a learned potential run on melt-quenched amorphous silicon yttrium aluminum oxynitride (Si₀.₄₆Y₀.₂₈Al₀.₂₆O₁.₄₃₆N₀.₁₉₆) finished: mass density (ρ) = 3.421 g/cm^3, total atomic number density = 76.880 atoms/nm³, average cation coordination number = 4.813
r2SCAN+rVV10 run on melt-quenched amorphous Hf₀.₆Ba₀.₂₇Zr₀.₀₇Si₀.₀₆Ox (remark: a learned potential made the glass) finished: mass density (ρ) = 7.255 g/cm^3, modulus of elasticity in tension = 85.476 GPa, average cation coordination number = 6.267, mean bond length ⟨d⟩ = 2.305 Å, energy of formation ΔEf = -3.571 eV/atom